DFT results

Calculations on La$_{2}$PbSnO$_{6}$ (P4/mmm) with DFT-PBEsol (remark: doubtful) yield a DOS within ~0.2 eV of E$_{F}$ of 0.611 states/eV per atom.